Calculated properties

compound  symmetry  system  theory  remark  result
Ba2CuNi3P8  P-4m2, no. 115  -3.6% strain along [110], no Poisson relaxation  r2SCAN meta-GGA  -  density of states N(E) averaged over approximately E_F ± 0.4 eV 0.309 states/eV per atom; total energy per atom referenced to zero strain 12.89 meV per atom; stress along the uniaxial loading direction (positive for tension) -6.580 GPa
Nb6MoPd  Fmmm, no. 69  -  rev-vdW-DF2  -  density of states N(E) averaged over approximately E_F ± 0.4 eV 0.882 states/eV per atom
Pd3TaTeSe7  Pm, no. 6  uniaxially strained by +2.4% along [001]  rVV10  -  density of states N(E) averaged over approximately E_F ± 0.4 eV 0.433 states/eV per atom; total energy per atom referenced to zero strain 1.945 meV per atom; stress along the uniaxial loading direction (positive for tension) 1.292 GPa
Sr2Cr3As2O2  I4/mmm, no. 139  spin-restricted  DFT (PBEsol)  -  density of states N(E) averaged over approximately E_F ± 0.4 eV 1.000 states/eV per atom; E − E(FM start) 242.9 meV per Cr atom
Y3Pd2Al7  R-3m, no. 166  uniaxially strained by -1% along [0001]  rMS-RPBEl  -  density of states N(E) averaged over approximately E_F ± 0.4 eV 0.475 states/eV per atom; total energy per atom referenced to zero strain 1.122 meV per atom; stress along the uniaxial loading direction (positive for tension) -1.682 GPa
V5S4Se6  P3m1, no. 156  -3.6% strain along [1-100], no Poisson relaxation  r2SCAN+D3(BJ)  -  density of states N(E) averaged over approximately E_F ± 0.4 eV 0.606 states/eV per atom; total energy per atom referenced to zero strain 13.41 meV per atom; stress along the uniaxial loading direction (positive for tension) -6.598 GPa
ScTiCu4In2  P4/mmm, no. 123  P4/mmm-ordered, unlike-pair fraction 67%  DFT (PBEsol)  -  density of states N(E) averaged over approximately E_F ± 0.4 eV 0.756 states/eV per atom; energy measured from that of the P4/mmm ordering with an unlike-pair fraction of 100% 167.3 meV per atom
Al4B2P5Sb  P3m1, no. 156  -  DFT (PBEsol)  doubtful  density of states N(E) averaged over approximately E_F ± 0.4 eV 0.138 states/eV per atom
RuBi2O6  C2/m  -  r2SCAN meta-GGA  -  density of states N(E) averaged over approximately E_F ± 0.4 eV 0.294 states/eV per atom
Ta5VCo10  Immm, no. 71  (001) biaxial strain, ε = +3%  HSE06 hybrid DFT  -  density of states N(E) averaged over approximately E_F ± 0.4 eV 0.370 states/eV per atom; near-E_F spin polarization 22.94 %; maximum local spin moment 1.549 Bohr magnetons
Sn4CdTe5  P-6m2, no. 187  -  TASK  -  density of states N(E) averaged over approximately E_F ± 0.4 eV 0.077 states/eV per atom
Fe2AgS4  Fd-3m, no. 227  -  PBEsol+SOC  not the ground state  density of states N(E) averaged over approximately E_F ± 0.4 eV 0.977 states/eV per atom; maximum local spin moment 1.313 Bohr magnetons; largest absolute orbital contribution to an atom's magnetic moment 0.085 Bohr magnetons
Ni5Co2Ag4  Cm, no. 8  -  DFT (PBEsol)  -  density of states N(E) averaged over approximately E_F ± 0.4 eV 1.189 states/eV per atom; near-E_F spin polarization -68.63 %; maximum local spin moment 1.837 Bohr magnetons
Lu2Co3NiSi4  Ibam, no. 72  Ibam-ordered, unlike-pair fraction 25%  BEEF-vdW  -  density of states N(E) averaged over approximately E_F ± 0.4 eV 0.623 states/eV per atom
Nb2Re2S5Te3  P3m1  +1% biaxial strain in the (0001) plane  rev-vdW-DF2  -  density of states N(E) averaged over approximately E_F ± 0.4 eV 0.766 states/eV per atom; total energy per atom referenced to zero strain 1.326 meV per atom; ⟨σ_∥⟩ (tension positive) 1.170 GPa
Sr2Ca2Si3GeN4  Pm  -  DFT (PBEsol)  -  density of states N(E) averaged over approximately E_F ± 0.4 eV 0.195 states/eV per atom
Cu12Sn3Sb  Fmm2, no. 42  at the lattice parameters of Ag12Sn3Sb  SOGGA  -  density of states N(E) averaged over approximately E_F ± 0.4 eV 0.315 states/eV per atom
AlGaNAs  Pmm2, no. 25  Pmm2-ordered, unlike-pair fraction 22%  DFT-LDA  -  density of states N(E) averaged over approximately E_F ± 0.4 eV 0.153 states/eV per atom
Y3Ni4Pb4  Immm, no. 71  -  r2SCAN+rVV10  -  density of states N(E) averaged over approximately E_F ± 0.4 eV 0.635 states/eV per atom
MnOsCo6Ga4  I4/mmm, no. 139  -  DFT (PBEsol)  -  density of states N(E) averaged over approximately E_F ± 0.4 eV 0.892 states/eV per atom; near-E_F spin polarization 8.34 %; maximum local spin moment 2.006 Bohr magnetons
Os3O6Br5Cl  Fmm2  +1% uniaxial strain along [100]  r2SCAN+D3(BJ)  -  density of states N(E) averaged over approximately E_F ± 0.4 eV 0.662 states/eV per atom; total energy per atom referenced to zero strain 0.774 meV per atom; stress along the uniaxial loading direction (positive for tension) 1.267 GPa
Ni4Cu5Sn3  P3m1, no. 156  at the lattice parameters of Ni4Cu5Al3  HSE06 hybrid DFT  -  density of states N(E) averaged over approximately E_F ± 0.4 eV 0.280 states/eV per atom
Mn2RuGa  P4/mmm, no. 123  external pressure of 4 GPa  DFT (PBEsol)  -  density of states N(E) averaged over approximately E_F ± 0.4 eV 0.730 states/eV per atom; maximum local spin moment 2.763 Bohr magnetons
Ti3Ni4Ge4  Immm, no. 71  -  vdW-DF3-opt1  -  density of states N(E) averaged over approximately E_F ± 0.4 eV 0.606 states/eV per atom